DFT results

crystal	symmetry	method	remark	average electron effective mass [mₑ]
TlInSe2O6F2	Pm, no. 6	DFT-LDA	-	0.70
MgPb3Sn2Te6	C2/m, no. 12	DFT (PBEsol)	doubtful	0.19
InAlS2	Cm, no. 8	MS1	-	0.25
Li3BaSr2P3	R32, no. 155	DFT (PBEsol)	-	0.17
Cd3SbBrCl2	Pm, no. 6	TASK	-	0.29
Li2ZnGeS4	I-42m, no. 121	r2SCAN-L	doubtful	0.31
TeSeO4	Pmc21, no. 26	SCAN+rVV10	-	0.87
CsRb2As	Fm-3m	PBEsol+D3(BJ)	-	0.15
SnZnS2	C2, no. 5	DFT (PBEsol)	-	0.43
Sr2AuAs	R-3m	r2SCAN meta-GGA	-	0.24
In4GaAlP6	P3m1, no. 156	DFT (PBEsol)	-	0.11
Ag4I3Br	I-42m, no. 121	r2SCAN+D3(BJ)	-	0.21
CsKS	R-3m	HSE06 hybrid DFT	-	0.36
Cs2SiH6	Fm-3m, no. 225	AM05	-	0.44
MgSeO4	I-4	BLYP	-	0.68
Mg2Zn2SnSiO8	C2/m, no. 12	DFT-LDA	-	0.28